Computed values

Calculations on a neutral C vacancy in Hf4CN2 in I4/mmm (35-atom cell) with r2SCAN meta-GGA yield an average displacement of first-nearest-neighbor atoms away from the defect site of 0.022 Å and a largest atomic shift in the host crystal of 0.055 Å.
Calculations on a neutral oxygen vacancy defect (site 1 of 3) in orthorhombic tridymite (silica) in C222_1, no. 20 (36-atom simulation cell) with GGA-PBEsol yield an average displacement of first-nearest-neighbor atoms away from the defect site of -0.313 Å and a largest atomic shift in the host crystal of 0.854 Å.
With GGA-PBE, we obtain for a neutral Ag vacancy in LaAgO2 in P63/mmc (32-atom cell) an average displacement of first-nearest-neighbor atoms away from the defect site of 0.195 Å and a largest atomic shift in the host crystal of 0.195 Å.
With GGA-PBEsol, we obtain for a neutral arsenic vacancy defect (site 3 of 4) in ordered AlP0.2As0.8 in Cm, no. 8 (30-atom simulation cell) an average displacement of first-nearest-neighbor atoms away from the defect site of -0.295 Å and a largest atomic shift in the host crystal of 0.528 Å.
With DFT-LDA, we obtain for a neutral lanthanum vacancy defect (site 7 of 7) in La7RuPdTe2 in Cm, no. 8 (33-atom simulation cell) an average displacement of first-nearest-neighbor atoms away from the defect site of 0.172 Å and a largest atomic shift in the host crystal of 0.646 Å.
Calculations on a neutral tellurium vacancy defect (site 1 of 4) in MoSeTe in Cm, no. 8 (24-atom simulation cell) with r²SCAN+rVV10 yield an average displacement of first-nearest-neighbor atoms away from the defect site of -0.082 Å and a largest atomic shift in the host crystal of 0.151 Å.
With GGA-PBE, we obtain for neutral zinc on the magnesium site in ordered Mg0.25Zn0.75O in Pm-3m, no. 221 (32-atom simulation cell) an average displacement of first-nearest-neighbor atoms away from the defect site of 0.024 Å and a largest atomic shift in the host crystal of 0.024 Å.
With r²SCAN+rVV10, we obtain for neutral antimony on the selenium site (site 5 of 7) in GeBi3SbSe7 in P3m1, no. 156 (36-atom simulation cell) an average displacement of first-nearest-neighbor atoms away from the defect site of 0.017 Å and a largest atomic shift in the host crystal of 0.083 Å.
With GGA-PBEsol, we obtain for a neutral gallium vacancy defect in gallium arsenide (54-atom simulation cell) an average displacement of first-nearest-neighbor atoms away from the defect site of -0.262 Å and a largest atomic shift in the host crystal of 0.262 Å.
With GGA-PBE, we obtain for a neutral nitrogen vacancy defect (site 2 of 2) in β-ditantalum nitride (27-atom simulation cell) an average displacement of first-nearest-neighbor atoms away from the defect site of 0.001 Å and a largest atomic shift in the host crystal of 0.029 Å.
Calculations on neutral gallium on the niobium site in A15 Nb3Ga (32-atom simulation cell) with r2SCAN meta-GGA yield an average displacement of first-nearest-neighbor atoms away from the defect site of 0.029 Å and a largest atomic shift in the host crystal of 0.066 Å.
With GGA-PBEsol, we obtain for a neutral indium vacancy defect in Cu3Au-type Mg3In (32-atom simulation cell) an average displacement of first-nearest-neighbor atoms away from the defect site of -0.009 Å and a largest atomic shift in the host crystal of 0.015 Å.